First-principles data

half-Heusler LuPtSb in F-43m
functional: r2SCAN
mean Lu Bader volume: 14.9 Å3
mean Pt Bader volume: 26.1 Å3
mean Sb Bader volume: 27.4 Å3